Simulation summary

r2SCAN gives Cd3MgO4 [Cmmm] a mass density of 7.182 g/cc, an average nearest-neighbour interatomic distance of 2.250 Å, a length of lattice vector a of 6.544 Å, a unit-cell parameter b of 9.242 Å, a c of 3.254 Å and a mean distance between the magnesium site and the 6 closest atoms of 2.207 Å.

TPSS predicts that Sc5GaAs6 [P4/mmm] has an average volume per atom of 20.6 Å³ per atom.

PBEsol+DMFT gives ZrCo2Sb2 [P-3m1] (at 6 GPa) a largest local d moment surviving at long times in the paramagnet of 0.152 μB, a maximum instantaneous local moment of a d shell of 1.373 μB and a quasiparticle mass enhancement factor m*/mb of 1.302.

PBEsol gives InGa3N3Sb [P3m1] (remark: without LO-TO splitting) a highest phonon wavenumber at q = 0 (without LO–TO splitting) of 662 cm-1.

r²SCAN+rVV10 gives ordered Ga1.5Al1.5P2N [P3m1] a calculated min. direct gap of 0.241 eV.

vdW-DF-cx gives MoZn6 [Fm-3m] a VRH Poisson's ratio of 0.302, an aggregate compressional wave velocity VP of 4.918 km s⁻¹, an aggregate shear-wave velocity VS of 2.617 km s⁻¹ and an elastic Debye temperature θD of 349.8 K.

HSE06 gives V2Sb [I4/mmm] a calculated bandgap energy of 0.00 eV.

r²SCAN+D3(BJ) predicts that AgCu [P4/mmm] has a DOS near EF (about ±0.2 eV) of 0.280 states/eV per atom and a mean Fermi speed of 10.42 10⁵ m/s.

PBEsol+U+D3(BJ) gives LaSc2ZnN [P4/mmm] (remark: without LO-TO splitting) a highest phonon wavenumber at q = 0 (without LO–TO splitting) of 456 cm-1.

RS-DDH+SOC predicts that 3R-YCuO2 has a calculated bandgap energy of 4.37 eV. Experimentally, YCuO2 (phase not stated) has an optical gap of 3.5 eV.

PBEsol predicts that ordered WSi1.5Ge0.5 [Amm2] (-1.2% uniaxial strain along [100]) has an average volume per atom of 13.7 Å³ per atom.

PBEsol gives AgCuO [P21/m] an E_form of -0.24 eV per atom.

r2SCAN predicts that NbGeC2 [P3m1] (-2% biaxial strain in the (0001) plane) has a DOS near EF (about ±0.4 eV) of 0.318 states/eV per atom, a strain-induced change in total energy of 13.36 meV atom⁻¹ and a ⟨σ∥⟩ (tension positive) of -8.127 GPa.

SCAN gives BaCrPO6 [P312] (on the lattice of BaMoPO6) a net spin moment of 0.11 μB/atom.

PBEsol+D3(BJ) gives AgF2 [Immm] (+4.5% biaxial strain in the (010) plane) a DOS near EF (about ±0.2 eV) of 0.746 states/eV per atom and a mean Fermi speed of 1.887 10⁵ m/s.

WC gives ScSi2 [Fm-3m] a calculated bandgap energy of 0.00 eV.

PET-MAD-S 1.6 (machine-learned potential) gives CuAg3Cd2Ge2S4Se4 [C2] an E_form of -0.42 eV per atom.

LAK predicts that RaCrF6 [R-3m] (on the lattice of RaMoF6) has a net spin moment of 0.25 μB/atom.

PBEsol gives ordered In0.625Ga0.375Te [Pm] (+1.5% biaxial strain in the (001) plane) an average volume per atom of 28.4 Å³ per atom.

BLYP gives Bi2RuFeO6 [Cm] (remark: doubtful: it includes the strain energy of another functional's geometry) an E_form of -1.01 eV per atom.

PBEsol predicts that Mg2Co2Ga3 [C2/m] (+2% biaxial strain in the (001) plane) has an average volume per atom of 15.6 Å³ per atom.

PBEsol gives KLaHfTiO6 [F-43m] an E_form of -3.15 eV per atom.

LDA predicts that Sc2S2Te [I4/mmm] (remark: doubtful: the gap is so narrow that the bands may be inverted) has a conduction-band effective mass of 0.24 m0.

LDA gives Heusler FeCo2Ge [Fm-3m] a mean Fermi speed of 1.951 10⁵ m/s, a DOS spin polarization near EF of -71.03 % and a largest local spin magnetic moment μ_spin of 2.625 μB.